First-principles data

[DFT (LDA)] tetragonal Ag2BrCl (space group P4/mmm): shear modulus (Hill average) = 9.93 GPa, Young's modulus (Hill average) = 28.29 GPa, Poisson's ratio (Hill average) = 0.424, longitudinal speed of sound in a polycrystal = 3.391 km/s, transverse speed of sound in a polycrystal = 1.230 km/s, elastic Debye temperature = 150.9 K
[PET-OMAD-S (machine-learned potential)] monoclinic MgSb2O6 (space group C2/m): shear modulus (Hill average) = 46.73 GPa, Young's modulus (Hill average) = 120.9 GPa, highest zone-centre vibration of the computed cell = 774.1 cm⁻¹
[PET-OMat-S (machine-learned potential)] TiNb3Ru6Al2 (space group P-3m1): shear modulus (Hill average) = 101.6 GPa, Young's modulus (Hill average) = 263.6 GPa, elastic constant C11 = 351.5 GPa, elastic constant C12 = 148.0 GPa, elastic constant C13 = 150.4 GPa, elastic constant C33 = 348.9 GPa
[PET-OMat-S (machine-learned potential)] rhombohedral NaLi2AgCl4 (space group R3m): shear modulus (Hill average) = 11.27 GPa, Young's modulus (Hill average) = 30.06 GPa, highest zone-centre vibration of the computed cell = 347.8 cm⁻¹
[PET-OMAD-S (machine-learned potential)] AlVRe2 (space group F-43m): shear modulus (Hill average) = 68.50 GPa, Young's modulus (Hill average) = 188.7 GPa, highest zone-centre vibration of the computed cell = 348.5 cm⁻¹, energy of mixing from AlRe3 and AlV3 in the Fm-3m structure = -82.29 meV/atom, Poisson's ratio (Hill average) = 0.377, longitudinal speed of sound in a polycrystal = 5.096 km/s
[PET-OMAD-S (machine-learned potential)] α-Ge: shear modulus (Hill average) = 39.38 GPa, Young's modulus (Hill average) = 98.09 GPa, elastic constant C11 = 102.0 GPa, elastic constant C12 = 45.33 GPa, elastic constant C44 = 49.06 GPa, Poisson's ratio (Hill average) = 0.245 [experimental value: shear modulus = 56.46 GPa, Young's modulus = 136 GPa (diamond, isotropic polycrystal average), C11 = 129 GPa (cubic, single crystal, 298 K), C12 = 48.3 GPa (single crystal, 298 K, adiabatic), C44 = 66.8 GPa (single crystal, 298 K), Poisson's ratio = 0.278 (diamond cubic, 125 to 375 K)]
[SevenNet-0 (machine-learned potential)] W3Fe3Ge2 (space group Pmmm) (remark: doubtful: it relaxed to a cell whose proportions differ from the given one's by over 8%): shear modulus (Hill average) = 27.41 GPa, Young's modulus (Hill average) = 78.96 GPa, highest zone-centre vibration of the computed cell = 165.9 cm⁻¹
[SevenNet-0 (machine-learned potential)] rhombohedral Ni8TiGeSi6 (space group R3): shear modulus (Hill average) = 24.10 GPa, Young's modulus (Hill average) = 69.06 GPa, elastic constant C11 = 219.4 GPa, elastic constant C12 = 165.7 GPa, elastic constant C13 = 145.7 GPa, elastic constant C33 = 200.4 GPa